1. HF attack in aqueous solution that breaks the Si–Si bond of Si(OH)F-Si on a (100)-type edge of a ten-atom silicon cage passivated with hydrogen, 3 further explicit waters, etchant at 1 mol/L, associative path: ωB97M-V/SMD//B3LYP-D4 (remark: this method missed its lab check) Gibbs energy barrier at 25 °C (largest rise from the reactants or any minimum reached first) 50.4 kJ/mol, log10 of the Eyring rate per bond in s⁻¹ (25 °C, 1 mol/L of etchant) 4.0, log10 of the second-order Eyring rate constant per bond in L mol⁻¹ s⁻¹ (25 °C, dilute limit) 4.0
2. aqueous cleavage of the Si-H bond of Si(OSiH3)3-H (a cluster model of silicon's native oxide) by F⁻ with NH4⁺, 3 further explicit waters, etchant at 1 mol/L, its parts already together, associative path: LC-ωPBE-D3(BJ)/SMD//B3LYP-D4 (remark: this method missed its lab check; B3LYP-D4 and ωB97M-V disagree, so the saddle may be misplaced) Gibbs energy barrier at 25 °C (largest rise from the reactants or any minimum reached first) 81.7 kJ/mol, log10 of the Eyring rate per bond in s⁻¹ (25 °C, 1 mol/L of preassociated etchant) -1.5
3. silicon–chlorine bond cleavage in Si(OH)3-Cl by HF under aqueous conditions, 3 further explicit waters, etchant at 1 mol/L, direct path with no adduct: ωB97M-V/SMD//B3LYP-D4 (remark: this method missed its lab check) Gibbs energy barrier at 25 °C (largest rise from the reactants or any minimum reached first) 46.1 kJ/mol, log10 of the Eyring rate per bond in s⁻¹ (25 °C, 1 mol/L of etchant) 4.7, log10 of the second-order Eyring rate constant per bond in L mol⁻¹ s⁻¹ (25 °C, dilute limit) 4.7
4. breaking of the Si-O bond in a cluster model of SiO2, Si(OH)F2-OSiH3, on reaction with HF in the aqueous phase, 3 further explicit waters, etchant at 1 mol/L, an alternative to the lowest path found, associative path: PBE0-D3(BJ)/SMD//B3LYP-D4 (remark: this method missed its lab check) Gibbs energy barrier at 25 °C (largest rise from the reactants or any minimum reached first) 38.0 kJ/mol
5. aqueous reaction in which H3PO4 breaks the Ge-Ge bond of the Ge model cluster Ge(GeH3)(OH)2-GeH3, 3 further explicit waters, etchant at 1 mol/L, an alternative to the lowest path found, direct path with no adduct: PBE0-D3(BJ)/SMD//B3LYP-D4 (remark: this method missed its lab check; ωB97M-V's barriers for Ge and SiGe are far above those from measured etch rates) Gibbs energy barrier at 25 °C (largest rise from the reactants or any minimum reached first) 138.5 kJ/mol
6. neutral Ge–Si bond hydrolysis in Ge(GeH3)(SiH3)(OH)–SiH3 (SiGe cluster model) in water, 3 further explicit waters, in pure water, direct path with no adduct: r²SCAN-D4/SMD//B3LYP-D4 (remark: this method missed its lab check; ωB97M-V's barriers for Ge and SiGe are far above those from measured etch rates) Gibbs energy barrier at 25 °C (largest rise from the reactants or any minimum reached first) 161.8 kJ/mol, log10 of the Eyring rate per bond in s⁻¹ (25 °C, in pure water) -15.6
7. HF attack on cluster-modeled low-k organosilicate (SiF3-CH3) in water with Si-C bond rupture, 6 further explicit waters, etchant at 1 mol/L, associative path: LC-ωPBE-D3(BJ)/SMD//B3LYP-D4 (remark: this method missed its lab check) Gibbs energy barrier at 25 °C (largest rise from the reactants or any minimum reached first) 150.1 kJ/mol, log10 of the Eyring rate per bond in s⁻¹ (25 °C, 1 mol/L of etchant) -13.5
8. the aqueous oxidation of the Si-Ge bond of Si(OSiH3)2(GeH3)-GeH3 (a cluster model of SiGe under its native oxide) by H2O2, 3 further explicit waters, etchant at 1 mol/L, multistep oxidation: PBE0-D3(BJ)/SMD//B3LYP-D4 (remark: this method missed its lab check; ωB97M-V's barriers for Ge and SiGe are far above those from measured etch rates) Gibbs energy barrier at 25 °C (largest rise from the reactants or any minimum reached first) 88.3 kJ/mol, log10 of the Eyring rate per bond in s⁻¹ (25 °C, 1 mol/L of etchant) -2.7
9. HO2⁻-mediated Si–H bond oxidation of the Si model cluster Si(SiH3)F2–H in water, 3 further explicit waters, etchant at 1 mol/L, an alternative to the lowest path found, multistep oxidation: LC-ωPBE-D3(BJ)/SMD//B3LYP-D4 (remark: this method missed its lab check; rough, as a constrained structure stands in for a saddle) Gibbs energy barrier at 25 °C (largest rise from the reactants or any minimum reached first) 89.2 kJ/mol
10. B–O bond scission by H3PO4(aq) in the B(OH)2-OSi(OH)3 cluster model of borosilicate glass, 2 further explicit waters, etchant at 1 mol/L, associative path: ωB97M-V/SMD//B3LYP-D4 (remark: this method missed its lab check) Gibbs energy barrier at 25 °C (largest rise from the reactants or any minimum reached first) 54.2 kJ/mol, log10 of the Eyring rate per bond in s⁻¹ (25 °C, 1 mol/L of etchant) 3.3, log10 of the second-order Eyring rate constant per bond in L mol⁻¹ s⁻¹ (25 °C, dilute limit) 3.3
11. Ge–Te bond cleavage in GeH2(OH)-TeGeH3 (a cluster model of GeTe) by OH⁻ in aqueous solution, 3 further explicit waters, etchant at 1 mol/L, an alternative to the lowest path found, associative path: r²SCAN-D4/SMD//B3LYP-D4 (remark: this method missed its lab check) Gibbs energy barrier at 25 °C (largest rise from the reactants or any minimum reached first) 42.7 kJ/mol
12. aqueous-phase scission of the Si-O linkage by F⁻ in the Si(CH3)2(OH)-OSi(OH)3 cluster representing a low-κ organosilicate dielectric, 3 further explicit waters, etchant at 1 mol/L, direct path with no adduct: ωB97M-V/C-PCM//B3LYP-D4 (remark: this method missed its lab check; a lower path may exist) Gibbs energy barrier at 25 °C (largest rise from the reactants or any minimum reached first) 105.2 kJ/mol, log10 of the Eyring rate per bond in s⁻¹ (25 °C, 1 mol/L of etchant) -5.6